β-WB (Cmcm), (100)-oriented surface, 6.3 Å film; DFT (PBEsol); density of states within about 0.2 eV of the Fermi level 0.497 states/eV per atom
Ag8Ge (I4/mmm), (100) surface, 12.9 Å film; r2SCAN+SOC; density of states within about 0.2 eV of the Fermi level 0.275 states/eV per atom
PdAu4In (C2/m), (100) surface, 17.4 Å film; HSE06 hybrid DFT; density of states within about 0.2 eV of the Fermi level 0.288 states/eV per atom
tetragonal Y5InSe4 (I4/m); HSE06 hybrid DFT; density of states within about 0.2 eV of the Fermi level 0.301 states/eV per atom
Hf2IrPd, (001) slab, about 9 Å thick (on the ordered crystal's own axes); BEEF-vdW; density of states within about 0.2 eV of the Fermi level 0.700 states/eV per atom
MnIr4 (I4/m), (110) surface, 4.2 Å film; HISS (remark: not the ground state); density of states within about 0.2 eV of the Fermi level 0.453 states/eV per atom; spin polarisation near the Fermi level 23.35 %; largest spin moment on one atom 4.162 μB
orthorhombic KAgF3 (Pnma), (100)-oriented surface, 6.2 Å film; r2SCAN meta-GGA; density of states within about 0.2 eV of the Fermi level 0.203 states/eV per atom
tetragonal MgZr2Pt (P4mm), (110)-oriented surface, 7.0 Å film; HSE06 hybrid DFT; density of states within about 0.2 eV of the Fermi level 0.631 states/eV per atom
orthorhombic MgPtPd4 (Cmmm), (100)-oriented surface, 7.8 Å film; DFT (PBEsol); density of states within about 0.2 eV of the Fermi level 1.186 states/eV per atom
tetragonal Ru4PdSi5 (P4/mmm), (110)-oriented surface, 8.2 Å film; HSE06 hybrid DFT; density of states within about 0.2 eV of the Fermi level 0.304 states/eV per atom
Ni2Cu (I41/amd), (001) surface, 10.5 Å film; HSE06 hybrid DFT; density of states within about 0.2 eV of the Fermi level 0.236 states/eV per atom; largest spin moment on one atom 0.980 μB
monoclinic ZrTi3Nb3 (P21/m), (001)-oriented surface, 14.6 Å film; DFT (PBEsol); density of states within about 0.2 eV of the Fermi level 1.516 states/eV per atom